Calculated properties

PBEsol gives the (11-20) surface of VSiC2 (space group P3m1) (6.2 Å film) an electron work function of 4.41 eV. PBE predicts that the (001) surface of FeSi-type RuSi (space group P213) (9.5 Å film) has an electron work function of 4.59 eV.